Within r²SCAN+rVV10, Cu2BeSnTe4 (space group Pmn21) is found to have a modulus of rigidity (G) of 27 GPa and a tensile modulus of 70 GPa.